DFT results

Task: estimate the LAK on r²SCAN geometries result for β-phase Ga2O3 (C2/m) at a doping level of 1.6×10²¹ cm⁻³ (Mo substituting for 4.17% of the Ga atoms) (neutral dopant in a periodic supercell, site coordinated by 6 O, undoped r2SCAN lattice parameters, without SOC) (remark: not checked against measurements).
Answer: mean energy of the minority-spin Mo d level in the conduction band (above the valence band edge) 5.81 eV, bottom of the minority-spin Mo d level in the conduction band (above the valence band edge) 5.47 eV, top of the minority-spin Mo d level in the conduction band (above the valence band edge) 6.11 eV, occupation of the minority-spin Mo d state in the CB 0.0 % and share on Mo of the minority-spin Mo d level in the conduction band 71 %

Task: estimate the r2SCAN meta-GGA result for Mo-doped In2O3 (Ia-3, 6.25% of In sites substituted, 1.9×10²¹ cm⁻³) (neutral impurity under periodic boundary conditions, site surrounded by 6 O, site-symmetry group -3, cell held at the undoped r2SCAN lattice, without spin-orbit coupling) (remark: not checked against measurements; another form is close in energy, and other methods may prefer it; dopant states pin the Fermi level, so the carrier count is an estimate).
Answer: mean energy of the minority-spin Mo d level in the conduction band (above the valence band edge) 5.02 eV, bottom of the minority-spin Mo d level in the conduction band (above the valence band edge) 4.47 eV, top of the minority-spin Mo d level in the conduction band (above the valence band edge) 5.64 eV, occupation of the minority-spin Mo d state in the CB 0.0 % and share on Mo of the minority-spin Mo d level in the conduction band 60 %